DFT results

Compound & Space group & Case & Method & Result \\
\hline
Zn$_{2}$Cu$_{2}$Ca$_{3}$As$_{4}$ & #164 & aluminum incorporated on the zinc sublattice & HSE & charge-state transition level (0/+) referenced to the VBM 0.67 eV; donor ionization energy (0/+) 0.00 eV \\
SrP$_{3}$ & #12 & silicon incorporated on the phosphorus sublattice, atomic position 4i: 0.42, 0, 0.13 & DD-RSH-CAM & acceptor ionization energy (-/0) 0.04 eV; charge-state transition level (-/0) under the CBM 0.94 eV \\